Simulation summary

Q: What does PBEsol give for a (001) film of Ca2CdO3 (about 10 Å thick ({110} on the underlying cubic axes))?
A: The electron affinity χ is 2.01 eV.

Q: What does HSE06 give for the (100) surface of Mg4MnSTe4 in I-4 (4.9 Å film)?
A: The electron affinity χ is 3.87 eV.

Q: What does HISS+SOC give for monoclinic HfMg<sub>2</sub>O<sub>4</sub>(100) surface in #12 (15.8-Å-thick slab)?
A: The electron affinity χ is 1.59 eV.

Task: estimate the WC result for the (001) surface of Na4SnSe4 in P-421c (10.9 Å film).
Answer: electron affinity χ 4.03 eV

Task: estimate the HSE06+D3 result for a freestanding sheet of trigonal InSiTe<sub>3</sub> in #162 (1-layer-thick film).
Answer: electron affinity χ 4.20 eV

Task: estimate the HSE06 result for the (010) surface of In2ZrF6 in C2/m (11.6 Å film).
Answer: electron affinity χ 3.05 eV

Q: What does HSE06 give for cubic Cl<sub>6</sub>Fr<sub>2</sub>Ni(110) surface in #225 (7.3-Å-thick slab)?
A: The electron affinity χ is 5.27 eV.

Task: estimate the SG4 result for the (100) surface of NaPSe3 in P-1 (11.8 Å film).
Answer: electron affinity χ 4.05 eV

Q: What does TASK give for the (100) surface of YBiSe in P4/nmm (8.4 Å film)?
A: The electron affinity χ is 3.47 eV.

Task: estimate the LDA result for trigonal AsBeHSr(11-20) surface in #156 (9.9-Å-thick slab).
Answer: electron affinity χ 3.16 eV

Q: What does LDA give for a freestanding sheet of Cl<sub>2</sub>HfS<sub>2</sub>?
A: The electron affinity χ is 4.47 eV.

Task: estimate the revTPSS result for the (110) surface of In2SeS in Pmn21 (7.6 Å film).
Answer: electron affinity χ 4.65 eV